Simulation summary

the gas-phase dissociation AuI2 → AuI + I by r²SCAN-D4//ωB97X-D3(BJ) (remark: not checked against measurements) => bond dissociation energy at 0 K 2.33 eV
Ru$_4$Al$_{13}$ in C2/m by r²SCAN+rVV10//rev-vdW-DF2 => harmonic enthalpy of formation at 298 K -0.553 eV/atom
gas-phase reaction MoO2Br2 + Si(NH2)4 → MoO2(NHSi(NH2)3)Br + HBr, second reactant: a molecular model of an amino group; surface modeled: silicon nitride by PW6B95-D3(BJ)//ωB97X-D3(BJ) (remark: not checked against measurements; the saddle lies below the separated products; another of the model's groups binds in the highest saddle, which may lie too low) => activation enthalpy at 298 K (from separated reactants, singlet path) -6.6 kJ/mol
Σ3(22$\bar{1}$)/(001)[1$\bar{1}$0] asymmetric tilt GB in bcc W by PBEsol with spin–orbit coupling + Landauer transport (remark: the same calculation in r2SCAN missed its lab check) => specific resistance 1.78 fΩ m², mean electron reflection probability (incident from the (22-1) grain) 57.7 %, mean electron reflection probability (incident from the (001) grain) 59.5 %, Landauer conductance per area 0.3301 ×10¹⁵ S/m²
single Ru adatom on a bilayer of Ir adopting the in-plane lattice of Ru(0001) by GGA-PBEsol (remark: the same calculation in r2SCAN+rVV10 missed its lab check on metal adatoms; functionals disagree on its spin; the added element's arrangement is assumed) => adsorption energy from the free atom (negative if bound) -5.975 eV
AlN, complex of a hydrogen interstitial and a boron-on-aluminum substitution, charge +1, atom: B with 3 N at 1.52 to 1.53 Å, part of the defect by HSE06 ΔSCF on r²SCAN geometries (remark: such values missed their lab check, which had only other elements) => core-level B 1s binding-energy shift (relative to B on Al's site at charge 0) 0.72 eV
the gas-phase reaction Al(CH3CH(CH2)CH3)2(hfac) → AlH(CH3CH(CH2)CH3)(hfac) + CH3C(CH2)CH3, hfac: hexafluoroacetylacetonate by r²SCAN-D4//PBE0-D3(BJ) (remark: not checked against measurements) => reaction enthalpy at 298 K 108.1 kJ/mol
amorphous Al2O3 on amorphous InGaZnO4, O atom (bonded to 1 Ga at 1.87 Å and 2 In at 2.07 to 2.15 Å; 1.3 Å into the amorphous InGaZnO4 from the interface) in a stack by r²SCAN ΔSCF on HSE06 geometries (remark: atoms' shifts narrowly missed their lab check; one small model of the interface) => core-level O 1s binding-energy shift (relative to the mean line inside the amorphous InGaZnO4) -0.12 eV
amorphous InGaZnO$_4$ quenched at 270 K/ps, Ga atom (bonded to 4 O; 3.87 Å from the defect) at an O vacancy holding one H (charge +1; as H on metal; the missing O was bonded to 1 In and 2 Ga; nearest metals Ga at 1.8 Å, Ga at 2.0 Å, In at 2.5 Å, In at 3.2 Å and Zn at 3.2 Å) by r²SCAN (remark: not checked against measurements; a learned potential made the glass; includes a lasting rearrangement of the glass; without the cell's charged background, about 0.2 eV higher per unit of positive charge; with the core hole its sign may differ) => initial-state Ga 1s binding-energy shift (relative to its element's mean in the defect-free film) 0.23 eV, initial-state Ga 1s binding-energy shift (relative to the same atom without the defect) -0.17 eV
F-43m GaAs containing 6.9×10²⁰ cm⁻³ of Si_As defects (3.12% of As sites), periodic array of neutral dopants, at the undoped r2SCAN lattice, no spin-orbit coupling by LAK on r²SCAN geometries (remark: not checked against measurements) => Fermi level below the valence band edge (undoped host with as many holes in rigid bands) 0.222 eV, density of states at the Fermi level (undoped host with as many holes in rigid bands) 4.9e+21 per eV per cm³
slab model of the orthorhombic Pca21 HfO$_2$ (001) surface (free-standing, 8 cation layers), polar axis c, with 1 × (F⁻ added on the positive face and O replaced by F on the negative face) per 26 Å² cell by r²SCAN+rVV10 (remark: not checked against measurements) => mean bond length of O bound to 4 cations (at the polarization's positive face) 2.18 Å, mean Bader charge of O bound to 4 cations (at the polarization's positive face) -1.35 e
O vacancy with 2 added H atoms near the amorphous Al$_2$O$_3$/bixbyite In$_2$O$_3$(001) interface, 0.1 Å into the amorphous Al2O3 from interface 1 by TASK (remark: one site in one model; one charge is only metastable; the passivant doesn't stay bonded at the defect; its depth differs with its charge; the same calculation in HSE06 missed its lab check) => transition level above valence band of bixbyite In2O3 (+2/+1) 5.16 eV, transition level above valence band of bixbyite In2O3 (+2/0) 2.76 eV
Hf$_{0.5}$Zr$_{0.5}$O$_2$:(Sc,Nb) in the polar Pca2₁ phase, on 12.5% and 12.5% of cation sites respectively, stress-free, one quasi-random Hf12Zr12Sc4Nb4O64 cell, single domain, axis 1 the long one and 3 along the polarization as counted from fluorite by r²SCAN (remark: not checked against measurements) => piezoelectric constant d33 -1.6 pm/V, piezoelectric constant d31 -6.7 pm/V, piezoelectric constant d32 -2.6 pm/V, piezoelectric constant d15 -5.6 pm/V, piezoelectric constant d24 8.1 pm/V, piezoelectric constant d33,f of a clamped film (along c) -3.96 pm/V
first transition state for cleavage of the Ge–Si bond in the SiGe cluster model Ge(SiH$_3$)$_2$F-SiH$_3$ by OH⁻ in aqueous solution, 3 further explicit waters, etchant at 1 mol/L, associative path; at this point: Ge-O forms and 2 H transfers by ωB97M-V/SMD//B3LYP-D4 => Ge-Si Wiberg bond order (bond to the leaving group) 0.97, intrinsic atomic orbital charge on the central Ge 0.37 e, intrinsic atomic orbital charge on the leaving Si 0.44 e, Ge-O Wiberg bond order (forming bond) 0.12
In$_2$O$_3$ with an amorphous structure, In atom (bonded to 6 O; 3.87 Å from the defect) at an O vacancy holding one H (charge -1; as H on metal; the missing O was bonded to 3 In; nearest metals In at 1.8 Å, In at 1.9 Å, In at 2.2 Å, In at 3.5 Å and In at 3.5 Å) by r²SCAN (remark: such values missed their lab check, which had only other elements; a learned potential made the glass; it may ionize in a larger cell; metals trap two of the electrons, and in HSE06 such forms are almost never as stable as charge +1) => quadrupole coupling C_Q of ¹¹⁵In 320 MHz, field-gradient asymmetry η 0.27
layered hexagonal GaN doped with 50 cat% Sc, held flat, stress-free, one quasi-random Ga24Sc24N48 cell by r²SCAN => lattice constant a 3.526 Å, lattice constant c 4.518 Å